Calculated properties

Task: estimate the r2SCAN+rVV10 result for Al₂Sn₂O₅ (P2₁/c, #14).
Answer: calculated smallest direct gap 1.99 eV

Task: estimate the DFT-r2SCAN result for MgMnAl₂O₆ (R-3, #148).
Answer: calculated smallest direct gap 2.59 eV

Q: What does DFT-HSE06 give for Cu₃Al₂₀Sb₂₁ (P1, #1)?
A: The calculated smallest direct gap is 1.34 eV and the bandgap calculated with spin–orbit coupling (SOC) is 1.00 eV.

Task: estimate the DFT-HSE06 result for MoSbO4 (P-421m).
Answer: calculated smallest direct gap 1.81 eV, D_calc 5.87 g cm⁻³ and signed distance to the hull of all other phases (positive above) 126 meV per atom

Q: What does DFT-HSE06 give for BaGeIrO6 (P312)?
A: The calculated smallest direct gap is 1.71 eV.

Q: What does DFT-HSE06 give for Cs₁₂TiPb₅Sn₃S₄ (P1, #1)?
A: The calculated smallest direct gap is 1.29 eV.

Task: estimate the DFT-HSE06 result for Sc2O2Te (P63/mmc).
Answer: calculated smallest direct gap 1.04 eV

Q: What does DFT-HSE06 give for Mn₂VI₆ (Pnnm, #58)?
A: The calculated smallest direct gap is 3.16 eV, the D_calc is 5.08 g cm⁻³ and the signed distance to the hull of all other phases (positive above) is 85 meV per atom.

Experimentally, ZnS (sphalerite, F-43m) has a band gap of 3.54 eV (298 K).
Task: estimate the r2SCAN+rVV10 result for ZnS (R3m, #160) (NSP calculation).
Answer: calculated smallest direct gap 2.04 eV

Task: estimate the DFT-HSE06 result for BaYO(BO₃) (Pnma, #62).
Answer: calculated smallest direct gap 5.50 eV and D_calc 4.79 g cm⁻³

Task: estimate the DFT-HSE06 result for Cs₇(CN)Br₆ (R3, #146).
Answer: calculated smallest direct gap 5.81 eV

Task: estimate the DFT-HSE06 result for GeTc₂O₆ (P4₂/mnm, #136).
Answer: calculated smallest direct gap 2.49 eV, D_calc 6.47 g cm⁻³ and signed distance to the hull of all other phases (positive above) 9 meV per atom

Q: What does DFT-r2SCAN give for Ca₂Gd₂O₅ (C2/m, #12)?
A: The calculated smallest direct gap is 3.76 eV.

Task: estimate the DFT-HSE06 result for KFe₂S₃ (Cmcm, #63).
Answer: calculated smallest direct gap 2.50 eV

Q: What does DFT-HSE06 give for Gd₂UO₆ (P-3m1, #164)?
A: The calculated smallest direct gap is 3.45 eV.

Task: estimate the r2SCAN+U result for Ba₃Fe₃O₆(AsO₄) (P2₁3, #198).
Answer: calculated smallest direct gap 2.32 eV

Task: estimate the DFT-r2SCAN result for HfI₂Br (C2/m, #12).
Answer: calculated smallest direct gap 0.68 eV and bandgap calculated with spin–orbit coupling (SOC) 0.44 eV

When ZnB2O4 (phase not stated) is measured, the density is 4.2 g/cm³ (single crystal).
Task: estimate the DFT-HSE06 result for ZnB₂O₄ (R-3, #148).
Answer: calculated smallest direct gap 7.14 eV, D_calc 4.26 g cm⁻³ and signed distance to the hull of all other phases (positive above) 98 meV per atom

Q: What does r2SCANh give for Ti₂ON₂ (C2/m, #12)?
A: The calculated smallest direct gap is 1.67 eV, the D_calc is 4.29 g cm⁻³ and the signed distance to the hull of all other phases (positive above) is 69 meV per atom.

Task: estimate the DFT-HSE06 result for MnGaAlS₄ (P3m1, #156).
Answer: calculated smallest direct gap 2.04 eV

Q: What does DFT-HSE06 give for LiSi₂N₃ (Cmc2₁, #36)?
A: The calculated smallest direct gap is 6.97 eV.

Task: estimate the DFT-HSE06 result for KMgP (P4/nmm, #129).
Answer: calculated smallest direct gap 2.63 eV

Q: What does r2SCAN+rVV10 give for Y₂TaS₅ (Pnnm, #58)?
A: The calculated smallest direct gap is 0.08 eV.

Task: estimate the DFT-HSE06 result for Bi6WO12 (R-3).
Answer: calculated smallest direct gap 3.61 eV

In experiments on B2O3 (Cmc21), the density is 3.11 g/cm³ (B2O3-II).
Q: What does r2SCANh give for β-B2O3 (Cmc21)?
A: The calculated smallest direct gap is 10.70 eV, the D_calc is 3.13 g cm⁻³ and the signed distance to the hull of all other phases (positive above) is -1669 meV per atom.

Q: What does r2SCAN+rVV10 give for BiNbSe₄ (P2/c, #13)?
A: The calculated smallest direct gap is 0.15 eV.

Q: What does DFT-HSE06 give for Li3Ca2SbO6 (C2/m)?
A: The calculated smallest direct gap is 5.07 eV and the bandgap calculated with spin–orbit coupling (SOC) is 5.03 eV.

Task: estimate the r2SCAN0 result for LiCaNdF₆ (P3, #143) (remark: 4f levels left out).
Answer: calculated smallest direct gap 11.65 eV

Task: estimate the DFT-HSE06 result for dolomite-type BaSn(BO₃)₂.
Answer: calculated smallest direct gap 6.03 eV, bandgap calculated with spin–orbit coupling (SOC) 5.73 eV, D_calc 4.80 g cm⁻³ and signed distance to the hull of all other phases (positive above) -17 meV per atom

Task: estimate the DFT-HSE06 result for Na₂BaMgI₆ (Pc, #7).
Answer: calculated smallest direct gap 4.37 eV and bandgap calculated with spin–orbit coupling (SOC) 4.05 eV

Q: What does DFT-HSE06 give for Y4InN5 (R-3m)?
A: The calculated smallest direct gap is 2.16 eV.

Task: estimate the DFT-HSE06 result for BiAl3Te3 (C2221).
Answer: calculated smallest direct gap 1.81 eV